Computed values

| formula | space group | method | formation energy [eV per atom] | experiment |
|---|---|---|---|---|
| NbIn7S2 | P-6m2 | DFT (r2SCAN) | -0.4 | - |
| CsRbCrO4 | P3m1, no. 156 | DFT (r2SCAN) | -2.1 | - |
| RbNaPtTe2 | Pmmn, no. 59 | r2SCAN+rVV10 | -0.8 | - |
| PuZn2Al2 | I4/mmm | DFT (PBE) | -0.2 | - |
| Gd2Y4O9 | C2/m | DFT (PBE) | -3.5 | - |
| BaW3N6 | P63/m, no. 176 | DFT (r2SCAN) | -0.5 | - |
| Rb2LiTc2O8 | C2, no. 5 | DFT (r2SCAN) | -1.8 | - |
| monoclinic Rb2MoO4 | - | DFT (PBE) | -2.1 | formation enthalpy -1493.7 kJ/mol |
| Be3Al4O9 | Cm, no. 8 | DFT (PBE) | -2.8 | - |
| Cs3Cl2 | R-3m, no. 166 | r2SCAN+rVV10 | -1.8 | - |
| RbF | Amm2 | r2SCAN+rVV10 | -2.9 | RbF (Fm-3m): formation enthalpy -549.3 kJ/mol (298 K) |
| rock-salt MnN | Fm-3m | DFT (PBE) | -0.2 | - |